Simulation summary

Si–O bond scission in Si(OSiH₃)₂(OH)-OH, a molecular model of SiO₂, via acidic hydrolysis with H₃O⁺ in water, 3 further explicit waters, etchant at 1 mol/L, associative path; ωB97M-V/SMD//B3LYP-D4 (remark: this method missed its lab check; probably too high, as the hydronium must stay beside the bond); G(reactant complex) − G(separated reactants) at 25 °C: 36.2 kJ mol⁻¹; Gibbs free energy of the first transition state (Si-O bond formation) relative to the separated reactants at 25 °C: 71.9 kJ mol⁻¹; relative Gibbs energy of the intermediate adduct (25 °C, separated reactants taken as zero): 65.6 kJ mol⁻¹; free energy of the second transition state (Si–O bond breaking) relative to the isolated reactants at 25 °C: 69.8 kJ mol⁻¹; free energy of the product complex with respect to the isolated reactants at 25 °C: 36.1 kJ mol⁻¹
Ge-Si bond oxidation by H₂O₂ + HF in water (SiGe, cluster model GeH(OH)₂-SiH₃), 3 further explicit waters, etchant at 1 mol/L, its parts already together, multistep oxidation; LC-ωPBE-D3(BJ)/SMD//B3LYP-D4 (remark: this method missed its lab check); G(reactant complex) − G(separated reactants) at 25 °C: 10.9 kJ mol⁻¹; Gibbs energy of the first transition state relative to the separated reactants (Si-F forms, Ge-Si breaks and 4 H transfers, 25 °C): 50.5 kJ/mol; Gibbs energy of the first intermediate relative to the separated reactants (with the bond broken and nothing in its place, 25 °C): 35.8 kJ/mol; Gibbs free energy of the second intermediate (bond cleaved, nothing in its place) relative to the separated reactants at 25 °C: 29.1 kJ mol⁻¹; Gibbs free energy of TS3 (2 H transfers) relative to the separated reactants at 25 °C: 35.6 kJ mol⁻¹; ΔG(INT3) vs. separated reactants, bond cleaved with no group replacing it, T = 25 °C: 33.4 kJ mol⁻¹
aqueous Si-N bond cleavage of SiF₂-NH within the ring cluster SiF₂NH(SiH₂NH) (silicon nitride model) by F⁻, 3 further explicit waters, etchant at 1 mol/L, associative path; PBE0-D3(BJ)/SMD//B3LYP-D4 (remark: this method missed its lab check); G(reactant complex) − G(separated reactants) at 25 °C: 29.7 kJ mol⁻¹; Gibbs free energy of the first transition state (Si-F bond formation) relative to the separated reactants at 25 °C: 34.0 kJ mol⁻¹; Gibbs energy change from the separated reactants to the first intermediate (adduct) at 25 °C: -13.2 kJ mol⁻¹; ΔG of TS2 vs. separated reactants (H transfer, 25 °C): 2.3 kJ mol⁻¹; G(INT2, adduct) − G(separated reactants) at 25 °C: -4.3 kJ mol⁻¹; G_rel of the 3rd intermediate (adduct, T = 25 °C, zero at isolated reactants): -4.7 kJ mol⁻¹
aqueous SiF₃-N(CH₃)SiH₃ + H₃PO₄ reaction (Si–N cleavage, SiCN cluster model), 3 further explicit waters, etchant at 1 mol/L, associative path; LC-ωPBE-D3(BJ)/SMD//B3LYP-D4 (remark: this method missed its lab check); G(reactant complex) − G(separated reactants) at 25 °C: 30.3 kJ mol⁻¹; Gibbs free energy of the first transition state (Si-O bond formation) relative to the separated reactants at 25 °C: 38.4 kJ mol⁻¹; Gibbs energy change from the separated reactants to the first intermediate (adduct) at 25 °C: 15.4 kJ mol⁻¹; ΔG of TS2 vs. separated reactants (H transfer, 25 °C): 27.4 kJ mol⁻¹; G(INT2, adduct) − G(separated reactants) at 25 °C: -17.8 kJ mol⁻¹; TS3 free energy referenced to the free reactants (Si-O bond making, 25 °C): 7.2 kJ mol⁻¹
bond-cleaving attack of HF, accompanied by HCl, on the Si–N bond of the Si3N4 cluster model Si(NH₂)F₂-N(SiH₃)₂ in water, 3 further explicit waters, etchant at 1 mol/L, its parts already together, associative path; ωB97M-V/C-PCM//B3LYP-D4 (remark: this method missed its lab check); G(reactant complex) − G(separated reactants) at 25 °C: 9.1 kJ mol⁻¹; Gibbs energy change from the separated reactants to the first intermediate (adduct) at 25 °C: -33.3 kJ mol⁻¹; relative Gibbs energy of TS2 (Si-O formation and H transfer, 25 °C, separated reactants = 0): -27.5 kJ mol⁻¹; G(INT2, adduct) − G(separated reactants) at 25 °C: -36.2 kJ mol⁻¹; G_rel of the 3rd intermediate (adduct, T = 25 °C, zero at isolated reactants): -89.6 kJ mol⁻¹; Gibbs free energy of the fourth transition state (H transfer) relative to the separated reactants at 25 °C: -67.7 kJ mol⁻¹
the aqueous cleavage of the In-N bond of In(OH)F(H2O)-NHIn(OH)2(H2O) (a cluster model of InN) by water, 3 further explicit waters, in pure water, hydrolysis; r2SCAN-D4/SMD//B3LYP-D4 (remark: this method missed its lab check; includes the metal's uptake of water; the metal may hold too few waters; forms with a further bridge, which can be much lower, were left out); G(reactant complex) − G(separated reactants) at 25 °C: -55.9 kJ mol⁻¹; Gibbs free energy of the TS relative to separated reactants, In-N cleavage with H transfer, at 25 °C: 2.4 kJ mol⁻¹
the aqueous cleavage of the Si-Si bond of Si(SiH3)2F-SiH3 (a cluster model of silicon) by acid hydrolysis with H3O⁺, 3 further explicit waters, etchant at 1 mol/L, associative path; DLPNO-CCSD(T)/CBS//B3LYP-D4 plus ωB97M-V/SMD solvation (remark: this method missed its lab check; probably too high, as the hydronium must stay beside the bond); G(reactant complex) − G(separated reactants) at 25 °C: 37.9 kJ mol⁻¹; ΔG‡ of TS2 for Si–Si scission with 2 H transfers at 25 °C, measured from the separated reactants: 184.7 kJ mol⁻¹; free energy of the product complex with respect to the isolated reactants at 25 °C: -36.8 kJ mol⁻¹
Ge–Si bond cleavage in GeH₂(OH)-SiH₃ (SiGe cluster model) by HF₂⁻ and NH₄⁺ in aqueous solution, 3 further explicit waters, etchant at 1 mol/L, its parts already together, direct path with no adduct; PBE0-D3(BJ)/SMD//B3LYP-D4 (remark: this method missed its lab check); G(reactant complex) − G(separated reactants) at 25 °C: 16.6 kJ mol⁻¹; activation free energy with respect to the isolated reactants at 25 °C (Ge–Si scission with Ge–F formation and H transfer): 147.6 kJ mol⁻¹; free energy of the product complex with respect to the isolated reactants at 25 °C: 2.6 kJ mol⁻¹
oxidation of Si(OH)F₂-CH₂SiH₃ at the Si-C bond by CH₃CO₃H in water (a cluster model of SiC or SiCO), 3 further explicit waters, etchant at 1 mol/L, multistep oxidation; LC-ωPBE-D3(BJ)/SMD//B3LYP-D4 (remark: this method missed its lab check); G(reactant complex) − G(separated reactants) at 25 °C: 20.7 kJ mol⁻¹; Gibbs energy change from the separated reactants to the first intermediate (adduct) at 25 °C: 55.9 kJ mol⁻¹; relative Gibbs energy of TS2 (Si-O formation and H transfer, 25 °C, separated reactants = 0): 79.4 kJ mol⁻¹; G(INT2, adduct) − G(separated reactants) at 25 °C: 43.6 kJ mol⁻¹; Gibbs energy of the third transition state relative to the separated reactants (C-O forms, Si-C breaks and O-O breaks, 25 °C): 147.0 kJ/mol; free energy of the product complex with respect to the isolated reactants at 25 °C: -294.3 kJ mol⁻¹
aqueous Si(OSiH₃)(OH)₂-OSiH₃ + H₃PO₄ reaction (Si–O cleavage, SiO₂ cluster model), 1 further explicit water, etchant at 1 mol/L, associative path; ωB97M-V/C-PCM//B3LYP-D4 (remark: this method missed its lab check); G(reactant complex) − G(separated reactants) at 25 °C: 12.8 kJ mol⁻¹; Gibbs free energy of the first transition state (Si-O bond formation) relative to the separated reactants at 25 °C: 41.1 kJ mol⁻¹; Gibbs energy change from the separated reactants to the first intermediate (adduct) at 25 °C: 35.3 kJ mol⁻¹; ΔG of TS2 vs. separated reactants (H transfer, 25 °C): 82.6 kJ mol⁻¹; G(INT2, adduct) − G(separated reactants) at 25 °C: 60.2 kJ mol⁻¹; TS3 free energy vs. free reactants (Si-O bond rupture, 25 °C): 59.1 kJ mol⁻¹
Si–Si cleavage through H₃PO₄-assisted water attack on SiH(SiH₃)F-SiH₃ (a molecular model of silicon) in aqueous solution, 3 further explicit waters, etchant at 1 mol/L, associative path; ωB97M-V/C-PCM//B3LYP-D4 (remark: this method missed its lab check); G(reactant complex) − G(separated reactants) at 25 °C: 14.4 kJ mol⁻¹; free energy of TS1 (Si–O formation with H transfer) relative to the isolated reactants at 25 °C: 93.6 kJ mol⁻¹; Gibbs energy change from the separated reactants to the first intermediate (adduct) at 25 °C: 76.7 kJ mol⁻¹; free energy of the second transition state (Si–Si bond breaking) with respect to the isolated reactants at 25 °C: 109.5 kJ mol⁻¹; G(INT2) − G(separated reactants) at 25 °C (bond broken, new group on the center): 117.7 kJ mol⁻¹; free energy of the product complex with respect to the isolated reactants at 25 °C: -72.9 kJ mol⁻¹
aqueous cleavage of the Zn-O bond of Zn(OH)(H2O)2-OIn(OH)2(H2O) (a cluster model of an oxide of In, Ga, Zn or Sn, such as IGZO or ITO) by water, 3 further explicit waters, in pure water, hydrolysis; PBE0-D3(BJ)/SMD//B3LYP-D4 (remark: this method missed its lab check; includes the metal's uptake of water; the metal may hold too few waters; forms with a further bridge, which can be much lower, were left out); G(reactant complex) − G(separated reactants) at 25 °C: -13.7 kJ mol⁻¹; free energy of the product complex with respect to the isolated reactants at 25 °C: 7.8 kJ mol⁻¹
reaction of the H₂F₃⁻ anion with Si(OSiH₃)₃–OSiH₃ (model compound for SiO₂) that cleaves the Si–O linkage in water, 3 further explicit waters, etchant at 1 mol/L, associative path; ωB97M-V/SMD//B3LYP-D4 (remark: this method missed its lab check); G(reactant complex) − G(separated reactants) at 25 °C: 34.2 kJ mol⁻¹; Gibbs free energy of the first transition state (Si-F bond formation) relative to the separated reactants at 25 °C: 49.6 kJ mol⁻¹; Gibbs energy change from the separated reactants to the first intermediate (adduct) at 25 °C: 36.3 kJ mol⁻¹; ΔG of TS2 vs. separated reactants (H transfer, 25 °C): 49.4 kJ mol⁻¹; G(INT2, adduct) − G(separated reactants) at 25 °C: 45.3 kJ mol⁻¹; TS3 free energy vs. free reactants (Si-O bond rupture, 25 °C): 51.3 kJ mol⁻¹
reaction in which HF, acting with the H₃O⁺ cation, splits the In–O bond of In(OH)₂(H₂O)–OSi(OH)₃ (a cluster model of indium silicate) in water, 3 further explicit waters, etchant at 1 mol/L, its parts already together, a path on which the metal first binds the new group; LC-ωPBE-D3(BJ)/SMD//B3LYP-D4 (remark: this method missed its lab check; includes the metal's uptake of water; the metal may hold too few waters; forms with a further bridge, which can be much lower, were left out); G(reactant complex) − G(separated reactants) at 25 °C: -91.3 kJ mol⁻¹; Gibbs free energy of the first transition state (In-F bond formation) relative to the separated reactants at 25 °C: -64.9 kJ mol⁻¹; free-energy difference at 25 °C (first intermediate, with the bond intact and a non-water entering group attached to the metal, minus separated reactants): -99.8 kJ mol⁻¹; TS2 free energy vs. free reactants (2 H transfers, 25 °C): -77.0 kJ mol⁻¹; second-intermediate free energy referenced to the free reactants (bond not yet broken, entering group other than water bonded to the metal, 25 °C): -77.8 kJ mol⁻¹; TS3 free energy vs. free reactants (In-O bond rupture, 25 °C): -55.2 kJ mol⁻¹
OH⁻-mediated ring-opening rupture of the Si-Si bond SiH(OH)-SiH₂ in SiH(OH)(SiH₂)₅ in aqueous solution, a cluster model of a-Si, 3 further explicit waters, etchant at 1 mol/L, associative path; ωB97M-V/SMD//B3LYP-D4 (remark: this method missed its lab check); G(reactant complex) − G(separated reactants) at 25 °C: -16.0 kJ mol⁻¹; Gibbs free energy of the first transition state (Si-O bond formation) relative to the separated reactants at 25 °C: 38.0 kJ mol⁻¹; Gibbs energy change from the separated reactants to the first intermediate (adduct) at 25 °C: 6.7 kJ mol⁻¹; free energy of the second transition state (Si–Si bond breaking) with respect to the isolated reactants at 25 °C: 7.8 kJ mol⁻¹; G(INT2) − G(separated reactants) at 25 °C (bond broken, new group on the center): -17.6 kJ mol⁻¹; TS3 free energy referenced to the free reactants (H transfer, 25 °C): -7.4 kJ mol⁻¹
H₃PO₄-mediated Si–O bond hydrolysis in SiH₂(GeH₃)–OH (SiGe cluster model) in water, 3 further explicit waters, etchant at 1 mol/L, associative path; PBE0-D3(BJ)/SMD//B3LYP-D4 (remark: this method missed its lab check); G(reactant complex) − G(separated reactants) at 25 °C: 12.7 kJ mol⁻¹; relative Gibbs energy of the intermediate adduct (25 °C, separated reactants taken as zero): 58.6 kJ mol⁻¹; free energy of the product complex with respect to the isolated reactants at 25 °C: 11.7 kJ mol⁻¹
HF-induced splitting of Si(GeH₃)₂(OH)-GeH₃ (SiGe model cluster) at its Si–Ge bond with H₃O⁺ as co-reactant under aqueous conditions, 3 further explicit waters, etchant at 1 mol/L, its parts already together, associative path; ωB97M-V/SMD//B3LYP-D4 (remark: this method missed its lab check); G(reactant complex) − G(separated reactants) at 25 °C: 18.5 kJ mol⁻¹; free energy of TS1 (Si–F formation with H transfer) relative to the isolated reactants at 25 °C: 38.7 kJ mol⁻¹; Gibbs energy change from the separated reactants to the first intermediate (adduct) at 25 °C: 30.2 kJ mol⁻¹; relative Gibbs energy of TS2 (Si-Ge cleavage and H transfer, 25 °C, separated reactants = 0): 102.5 kJ mol⁻¹; G(INT2) − G(separated reactants) at 25 °C (bond broken, new group on the center): 86.1 kJ mol⁻¹; free energy of the product complex with respect to the isolated reactants at 25 °C: -75.7 kJ mol⁻¹
the aqueous cleavage of the Sn-O bond of Sn(CH3)2(OH)-OSn(OH)2CH3 (a cluster model of a tin-oxo resist) by HF, 3 further explicit waters, etchant at 1 mol/L, a path on which the metal first binds the new group; PBE0-D3(BJ)/SMD//B3LYP-D4 (remark: this method missed its lab check; includes the metal's uptake of water; the metal may hold too few waters; forms with a further bridge, which can be much lower, were left out); G(reactant complex) − G(separated reactants) at 25 °C: -10.9 kJ mol⁻¹; relative Gibbs free energy of TS1 (Sn-F bond forming and 3 H transfers, 25 °C, separated reactants set to zero): 5.4 kJ mol⁻¹; free-energy difference at 25 °C (first intermediate, with the bond intact and a non-water entering group attached to the metal, minus separated reactants): -24.0 kJ mol⁻¹; TS2 free energy vs. free reactants (2 H transfers, 25 °C): -5.1 kJ mol⁻¹; second-intermediate free energy referenced to the free reactants (bond not yet broken, entering group other than water bonded to the metal, 25 °C): -27.1 kJ mol⁻¹; free energy of the product complex with respect to the isolated reactants at 25 °C: -15.1 kJ mol⁻¹
the aqueous cleavage of the Si-Si bond of Si(OH)3-SiF3 (a cluster model of silicon) by F⁻, 3 further explicit waters, etchant at 1 mol/L, associative path; r2SCAN-D4/SMD//B3LYP-D4 (remark: this method missed its lab check); G(reactant complex) − G(separated reactants) at 25 °C: -5.3 kJ mol⁻¹; Gibbs free energy of the first transition state (Si-F bond formation) relative to the separated reactants at 25 °C: 20.1 kJ mol⁻¹; Gibbs energy change from the separated reactants to the first intermediate (adduct) at 25 °C: -9.8 kJ mol⁻¹; free energy of the second transition state (Si–Si bond breaking) with respect to the isolated reactants at 25 °C: 11.9 kJ mol⁻¹; G(INT2) − G(separated reactants) at 25 °C (bond broken, new group on the center): -19.9 kJ mol⁻¹; Gibbs free energy of TS3 (Si–O bond formation with H transfer) relative to the separated reactants at 25 °C: -27.2 kJ mol⁻¹
neutral Si–O bond hydrolysis in Si(OSiH₃)(OH)₂–OSiH₃ (SiO₂ cluster model) in water, 2 further explicit waters, in pure water, associative path; DLPNO-CCSD(T)/CBS//B3LYP-D4 plus ωB97M-V/SMD solvation (remark: this method missed its lab check); G(reactant complex) − G(separated reactants) at 25 °C: 18.9 kJ mol⁻¹; Gibbs free energy of the first transition state (Si-O bond formation) relative to the separated reactants at 25 °C: 66.2 kJ mol⁻¹; Gibbs energy change from the separated reactants to the first intermediate (adduct) at 25 °C: 63.3 kJ mol⁻¹; G(INT2, adduct) − G(separated reactants) at 25 °C: 102.0 kJ mol⁻¹; free energy of the product complex with respect to the isolated reactants at 25 °C: 34.6 kJ mol⁻¹
aqueous cleavage of the Si-Si bond of SiH-Si at a corner of a ten-atom cage cut from silicon and capped with H, as on a (111) face (a cluster model of silicon) by water (helped by H3PO4), 3 further explicit waters, etchant at 1 mol/L, associative path; r2SCAN-D4/SMD//B3LYP-D4 (remark: this method missed its lab check); G(reactant complex) − G(separated reactants) at 25 °C: 30.7 kJ mol⁻¹; free energy of TS1 (Si–O formation with H transfer) relative to the isolated reactants at 25 °C: 160.3 kJ mol⁻¹; Gibbs energy change from the separated reactants to the first intermediate (adduct) at 25 °C: 135.7 kJ mol⁻¹; G(INT2) − G(separated reactants) at 25 °C (bond broken, new group on the center): 127.8 kJ mol⁻¹; free energy of the product complex with respect to the isolated reactants at 25 °C: -2.9 kJ mol⁻¹
the aqueous cleavage of the Si-Si bond of SiH(SiH3)2-SiH3 (a cluster model of silicon) by HF, 1 further explicit water, etchant at 1 mol/L, associative path; DLPNO-CCSD(T)/CBS//B3LYP-D4 plus ωB97M-V/SMD solvation (remark: this method missed its lab check); G(reactant complex) − G(separated reactants) at 25 °C: 27.1 kJ mol⁻¹; free energy of TS1 (Si–F formation with H transfer) relative to the isolated reactants at 25 °C: 171.1 kJ mol⁻¹; relative Gibbs energy of the intermediate adduct (25 °C, separated reactants taken as zero): 164.5 kJ mol⁻¹; TS2 free energy referenced to the infinitely separated reactants (Si–Si bond rupture and H transfer, 25 °C): 178.5 kJ mol⁻¹; free energy of the product complex with respect to the isolated reactants at 25 °C: -35.2 kJ mol⁻¹
hydrolysis of the Si–C bond in SiF₃-CH₂Si(OH)₃ (a cluster model of SiC or SiCO) by water in aqueous solution, 3 further explicit waters, in pure water, associative path; ωB97M-V/SMD//B3LYP-D4 (remark: this method missed its lab check); G(reactant complex) − G(separated reactants) at 25 °C: 8.1 kJ mol⁻¹; relative Gibbs energy of the intermediate adduct (25 °C, separated reactants taken as zero): 20.6 kJ mol⁻¹; Gibbs energy at 25 °C of the second activated complex (Si–C bond scission and 2 hydrogen transfers) taking the separated reactants as zero: 154.6 kJ mol⁻¹; free energy of the product complex with respect to the isolated reactants at 25 °C: -69.1 kJ mol⁻¹
aqueous Cd(OH)(H₂O)₂-SH + H₃PO₄ reaction (Cd–S cleavage, CdS cluster model), 3 further explicit waters, etchant at 1 mol/L, direct path with no adduct; LC-ωPBE-D3(BJ)/SMD//B3LYP-D4 (remark: this method missed its lab check; includes the metal's uptake of water; the metal may hold too few waters); G(reactant complex) − G(separated reactants) at 25 °C: -45.5 kJ mol⁻¹; Gibbs energy of the transition state relative to the separated reactants (2 Cd-O bonds form and Cd-S breaks, 25 °C): -1.1 kJ/mol; free energy of the product complex with respect to the isolated reactants at 25 °C: -13.1 kJ mol⁻¹
the aqueous cleavage of the Si-N bond of Si(OPO(OH)2)(OH)2-NHSiH3 (a cluster model of nitride in phosphoric acid) by H3PO4 with H3O⁺, 3 further explicit waters, etchant at 1 mol/L, its parts already together, associative path; ωB97M-V/C-PCM//B3LYP-D4 (remark: this method missed its lab check); G(reactant complex) − G(separated reactants) at 25 °C: 2.4 kJ mol⁻¹; free energy of TS1 (Si–O formation with H transfer) relative to the isolated reactants at 25 °C: 16.7 kJ mol⁻¹; relative Gibbs energy of the intermediate adduct (25 °C, separated reactants taken as zero): -6.9 kJ mol⁻¹; free energy of the second transition state (Si–N bond breaking) relative to the isolated reactants at 25 °C: 31.4 kJ mol⁻¹; free energy of the product complex with respect to the isolated reactants at 25 °C: -66.4 kJ mol⁻¹
rupture of the silicon–carbon bond of the low-k organosilicate model compound Si(OH)₃-CH₃ by the F⁻ anion in an aqueous medium, 6 further explicit waters, etchant at 1 mol/L, associative path; r2SCAN-D4/SMD//B3LYP-D4 (remark: this method missed its lab check); G(reactant complex) − G(separated reactants) at 25 °C: 0.7 kJ mol⁻¹; Gibbs free energy of the first transition state (Si-F bond formation) relative to the separated reactants at 25 °C: 46.7 kJ mol⁻¹; relative Gibbs energy of the intermediate adduct (25 °C, separated reactants taken as zero): 40.2 kJ mol⁻¹; free energy of the second transition state (Si–C bond breaking and hydrogen transfer) relative to the isolated reactants at 25 °C: 140.2 kJ mol⁻¹; free energy of the product complex with respect to the isolated reactants at 25 °C: -86.3 kJ mol⁻¹
the aqueous cleavage of the Hf-O bond of Hf(OH)3-OY(OH)2(H2O) (a cluster model of doped or mixed HfO2) by H2O2 (keeping its O-O bond), 3 further explicit waters, etchant at 1 mol/L, a path on which the metal first binds the new group; ωB97M-V/C-PCM//B3LYP-D4 (remark: this method missed its lab check; includes the metal's uptake of water; the metal may hold too few waters; forms with a further bridge, which can be much lower, were left out); G(reactant complex) − G(separated reactants) at 25 °C: -135.3 kJ mol⁻¹; free energy of TS1 (Hf–O formation with H transfer) relative to the isolated reactants at 25 °C: -134.7 kJ mol⁻¹; free-energy difference at 25 °C (first intermediate, with the bond intact and a non-water entering group attached to the metal, minus separated reactants): -176.8 kJ mol⁻¹; TS2 free energy vs. free reactants (2 H transfers, 25 °C): -161.7 kJ mol⁻¹; second-intermediate free energy referenced to the free reactants (bond not yet broken, entering group other than water bonded to the metal, 25 °C): -179.4 kJ mol⁻¹; TS3 free energy vs. free reactants (Hf-O bond rupture, 25 °C): -112.6 kJ mol⁻¹
the aqueous cleavage of the W-O bond of WO2(OH)-OWO2OH (a cluster model of WO3) by HF2⁻, 1 further explicit water, etchant at 1 mol/L, a path on which the metal first binds the new group; r2SCAN-D4/SMD//B3LYP-D4 (remark: this method missed its lab check; includes the metal's uptake of water; the metal may hold too few waters; with so few waters the separated reactants lie too high, so the etchant seems too reactive; forms with a further bridge, which can be much lower, were left out); G(reactant complex) − G(separated reactants) at 25 °C: -28.8 kJ mol⁻¹; free-energy difference at 25 °C (first intermediate, with the bond intact and a non-water entering group attached to the metal, minus separated reactants): -69.4 kJ mol⁻¹; relative Gibbs energy of TS2 (W-F formation and H transfer, 25 °C, separated reactants = 0): -42.8 kJ mol⁻¹; second-intermediate free energy referenced to the free reactants (bond not yet broken, entering group other than water bonded to the metal, 25 °C): -89.3 kJ mol⁻¹; TS3 free energy vs. free reactants (W-O bond rupture, 25 °C): -57.0 kJ mol⁻¹; free energy of the product complex with respect to the isolated reactants at 25 °C: -73.2 kJ mol⁻¹
H₃PO₄-mediated Si–Ge bond hydrolysis in SiH(GeH₃)(OH)–GeH₃ (SiGe cluster model) in water, 3 further explicit waters, etchant at 1 mol/L, direct path with no adduct; LC-ωPBE-D3(BJ)/SMD//B3LYP-D4 (remark: this method missed its lab check); G(reactant complex) − G(separated reactants) at 25 °C: 14.3 kJ mol⁻¹; free energy of activation for the first step (Si–O bond formation with Si–Ge bond scission and H transfer) measured from the separated reactants at 25 °C: 109.7 kJ mol⁻¹; ΔG(separated reactants → intermediate) at 25 °C, with the bond cleaved and a new substituent on the central atom: 97.9 kJ mol⁻¹; TS2 free energy vs. free reactants (2 H transfers, 25 °C): 91.7 kJ mol⁻¹; free energy of the product complex with respect to the isolated reactants at 25 °C: -52.4 kJ mol⁻¹
aqueous ScF₂(H₂O)-OSc(OH)₂(H₂O) + H₃PO₄ reaction (Sc–O cleavage, Sc₂O₃ cluster model), 3 further explicit waters, etchant at 1 mol/L, a path on which the metal first binds the new group; r2SCAN-D4/SMD//B3LYP-D4 (remark: this method missed its lab check; includes the metal's uptake of water; the metal may hold too few waters; forms with a further bridge, which can be much lower, were left out); G(reactant complex) − G(separated reactants) at 25 °C: -122.6 kJ mol⁻¹; Gibbs free energy of the first transition state (Sc-O bond formation) relative to the separated reactants at 25 °C: -110.7 kJ mol⁻¹; free-energy difference at 25 °C (first intermediate, with the bond intact and a non-water entering group attached to the metal, minus separated reactants): -151.9 kJ mol⁻¹; second-intermediate free energy referenced to the free reactants (bond not yet broken, entering group other than water bonded to the metal, 25 °C): -126.8 kJ mol⁻¹; TS3 free energy vs. free reactants (Sc-O bond rupture, 25 °C): -114.3 kJ mol⁻¹; free energy of the product complex with respect to the isolated reactants at 25 °C: -124.5 kJ mol⁻¹
neutral W–O bond hydrolysis in WO₂(OH)–OWO₂OH (WO₃ cluster model) in water, 6 further explicit waters, in pure water, hydrolysis; ωB97M-V/C-PCM//B3LYP-D4 (remark: this method missed its lab check; includes the metal's uptake of water; the metal may hold too few waters; forms with a further bridge, which can be much lower, were left out); G(reactant complex) − G(separated reactants) at 25 °C: -117.1 kJ mol⁻¹; ΔG_TS relative to the free reactants for W–O bond scission at 25 °C: -51.8 kJ mol⁻¹; free energy of the product complex with respect to the isolated reactants at 25 °C: -78.9 kJ mol⁻¹
Si–H bond-breaking reaction of the model silicon cluster Si(SiH₃)₃-H with OH⁻ in water, 2 further explicit waters, etchant at 1 mol/L, associative path; DLPNO-CCSD(T)/CBS//B3LYP-D4 plus ωB97M-V/SMD solvation (remark: this method missed its lab check); G(reactant complex) − G(separated reactants) at 25 °C: 32.7 kJ mol⁻¹; Gibbs free energy of the first transition state (Si-O bond formation) relative to the separated reactants at 25 °C: 45.8 kJ mol⁻¹; Gibbs energy change from the separated reactants to the first intermediate (adduct) at 25 °C: 26.3 kJ mol⁻¹; free energy of the second transition state (Si–H bond breaking) relative to the isolated reactants at 25 °C: 75.6 kJ mol⁻¹; G(INT2) − G(separated reactants) at 25 °C (bond broken, new group on the center): 59.3 kJ mol⁻¹; free energy of the product complex with respect to the isolated reactants at 25 °C: -52.7 kJ mol⁻¹